According to r2SCAN+rVV10, one Ca atom on free-standing monolayer 1H-MoS2 with O in place of both S atoms of one column (where it lands) (remark: the spin state depends on the k-mesh) has an atomic moment of calcium by Hirshfeld analysis of 0.00 μB and a total spin magnetic moment of 2 μB.